{"formula": "splitting of CH2C(C)CO* into co-products CH2CC* and CO* on the (10-15) face of ruthenium", "xc": "harmonic transition-state theory on RPBE//rev-vdW-DF2", "log10 of the forward rate constant in s⁻¹ (200 °C)": 13.0, "log10 of the forward rate constant in s⁻¹ (300 °C)": 13.1, "log10 of the forward rate constant in s⁻¹ (400 °C)": 13.1, "log10 of the backward rate constant in s⁻¹ (300 °C, per site at unit coverages)": 2.0}
{"formula": "the reaction Mo((CH3)3CN)2Cl2* + O* → Mo(CH3C(CH2)(CH3)N)((CH3)3CN)Cl2* + OH* on Mo(110)", "xc": "harmonic transition-state theory on RPBE//rev-vdW-DF2", "log10 of the forward rate constant in s⁻¹ (200 °C, per site at unit coverages)": -7.2, "log10 of the forward rate constant in s⁻¹ (300 °C, per site at unit coverages)": -3.9, "log10 of the forward rate constant in s⁻¹ (400 °C, per site at unit coverages)": -1.5, "log10 of the backward rate constant in s⁻¹ (300 °C, per site at unit coverages)": 5.6}